Within EAM (force field), MoAu2Cu in P4/mmm is found to have a bulk modulus of 144 GPa.

Hf$_2$AgIn in P4/mmm, No. 123 was studied in HISS, where its bulk modulus equals 111 GPa.

Cs$_2$AgRhF$_6$ in Fm-3m, No. 225 was studied in PBEsol, where its bulk modulus equals 52 GPa.

Within optB88-vdW, Ba2CdH6 in Fm-3m is found to have a bulk modulus of 41 GPa.

RhPt2Al2 in P-3m1 was studied in PBEsol, where its bulk modulus equals 190 GPa.

Pb$_2$TiSe$_2$S$_2$ in Fmm2, No. 42 was studied in PBEsol, where its bulk modulus equals 32 GPa.

Within PET-OMAD-S+D3(BJ) (machine-learned potential), ordered CdBr$_{0.25}$Cl$_{1.75}$ in Pm, No. 6 is found to have a bulk modulus of 25 GPa.

Ga$_5$AlAs$_6$ in C222, No. 21 was studied in PET-OMat-S (machine-learned potential), where its bulk modulus equals 60 GPa.

TiNbMoSi in P4mm, No. 99 was studied in PET-OMat-S (machine-learned potential), where its bulk modulus equals 171 GPa.

FrPbF$_3$ in R3c, No. 161 was studied in PBEsol, where its bulk modulus equals 38 GPa.

B$_4$N$_2$PAs in P3m1, No. 156 was studied in PET-OMat-S (machine-learned potential), where its bulk modulus equals 194 GPa.

Within MACE-MPA-0 (machine-learned potential), CaRuCuSi2 in I-4m2 is found to have a bulk modulus of 107 GPa.

Within PET-OMat-S (machine-learned potential), BaCaPBr in R-3m, No. 166 (remark: doubtful: it relaxed to a cell whose proportions differ from the given one's by over 8%) is found to have a bulk modulus of 12 GPa.

Within rVV10, Pb$_2$CdI$_6$ in P-31m, No. 162 is found to have a bulk modulus of 17 GPa.

Within LDA, Ba$_2$HgO$_2$Cl$_2$ in C2/m, No. 12 is found to have a bulk modulus of 52 GPa.

Within PET-MAD-S 1.6 (machine-learned potential), La$_2$AgAl$_7$ in P-4m2, No. 115 is found to have a bulk modulus of 80 GPa.

WAlO4 in C2/m was studied in r2SCAN, where its bulk modulus equals 268 GPa.

GaAlPN in Pmm2, No. 25 was studied in r2SCAN, where its bulk modulus equals 127 GPa.

Within PET-OMat-S (machine-learned potential), magnesium boron nitride in P4/mmm, No. 123 (relaxed from P4/mmm) is found to have a bulk modulus of 111 GPa.

Within SevenNet-l3i5 (machine-learned potential), Ba5CaGa2O2 in I4/mmm is found to have a bulk modulus of 31 GPa.

Within PBEsol, TiTaMnNi in F-43m, No. 216 is found to have a bulk modulus of 217 GPa.

Within r2SCAN, SrMnRhAs$_2$ in F222, No. 22 is found to have a bulk modulus of 64 GPa.

Within PBEsol, Na$_2$PdS$_2$ in Immm, No. 71 is found to have a bulk modulus of 43 GPa.

Cd2Be3S3Se2 in Imm2 was studied in PBEsol, where its bulk modulus equals 74 GPa.

Sc3MoRu2 in P4/mmm was studied in PET-OMAD-S (machine-learned potential), where its bulk modulus equals 130 GPa.

Rb4Ta3NbO12 in Im-3m was studied in PBEsol, where its bulk modulus equals 197 GPa.

Within PBEsol, diindium pentatelluride in I4/m, No. 87 is found to have a bulk modulus of 20 GPa.

WSi$_5$C$_6$ in P3m1, No. 156 was studied in GFN1-xTB (tight binding), where its bulk modulus equals 195 GPa.

Ta2NbSb in P42/mmc was studied in PET-MAD-S 1.6 (machine-learned potential), where its bulk modulus equals 159 GPa.

Within PBEsol, CaLaAuCu in P3m1, No. 156 is found to have a bulk modulus of 58 GPa.

Within PBEsol, Y$_2$ScIn$_2$ in Immm, No. 71 is found to have a bulk modulus of 62 GPa.

Within PBEsol, CaAu$_4$Ag$_2$ in I4/mmm, No. 139 is found to have a bulk modulus of 112 GPa.